Formula; Case; Theory; Remark; Result
gaseous PH2(NHtBu); name: (tert-butylamino)phosphine; binary-encounter-Bethe (BEB) theory on G0W0 levels//ωB97X-D3(BJ); this method missed its lab check; maximum total electron-impact ionization cross section 18.7 Å²
gaseous SiI(OMe)3; name: iodotrimethoxysilane; binary-encounter-Bethe (BEB) theory on G0W0 levels//ωB97X-D3(BJ); this method missed its lab check; maximum total electron-impact ionization cross section 21.9 Å²
gaseous Mg(OH)(OMe); name: hydroxo(methoxo)magnesium; binary-encounter-Bethe (BEB) theory on G0W0 levels//ωB97X-D3(BJ); this method missed its lab check; maximum total electron-impact ionization cross section 9.84 Å²
gaseous PI; name: phosphorus monoiodide; binary-encounter-Bethe (BEB) theory on G0W0 levels//ωB97X-D3(BJ); this method missed its lab check; maximum total electron-impact ionization cross section 9.58 Å²
gaseous Co(CO)2(NO)(N2); name: dicarbonyl(dinitrogen)(nitrosyl)cobalt; binary-encounter-Bethe (BEB) theory on G0W0 levels//ωB97X-D3(BJ); "not checked against measurements; spin-contaminated"; "maximum total electron-impact ionization cross section 16.1 Å²; electron energy at the ionization cross section maximum 100 eV"